First-principles data

LDA gives the (100) surface of YRh2Sn [I4/mmm] (6.7 Å film) (remark: doubtful) a D(E) averaged from about 0.2 eV below to about 0.2 eV above EF of 0.646 states/eV per atom.
GGA-PBEsol gives Fr2TlRhF6 [Fm-3m] (remark: without LO-TO splitting) a top zone-centre optical mode of 498 cm-1.
GGA-PBEsol predicts that a (001) film of Pb2RuBiO6 (about 8 Å thick (on the ordered crystal's own axes), with Sn for the outermost Pb) has a vacuum work function of 4.79 eV.
r²SCAN gives Mn2Zr2CGe2 [I4/mmm] a formation energy of -0.65 eV per atom.
HSE06+D3(BJ) gives CaC12 [P6/mmm] a D(E) averaged from about 0.4 eV below to about 0.4 eV above EF of 0.155 states/eV per atom.
HSE predicts that Se substituting for Si in Mg2Si [Fm-3m] (1 in 16) (remark: doubtful) has a total spin magnetic moment of the cell of 0.500 μB and a max. atomic spin moment ms of 0.004 μB.
r²SCAN gives gallium on the zinc site (Ga_Zn) (site 5 of 5) in CdZn5Se4Te2 [Cm] (1 in 15) a calculated maximum bandgap in the neighbourhood of the Fermi energy of 0.915 eV and a calculated highest occupied to lowest unoccupied eigenvalue gap of 0.000 eV.
HSE gives the (100) surface of In3Al2AsSb4 [C2] (14.9 Å film) a calculated Eg^dir of 1.280 eV.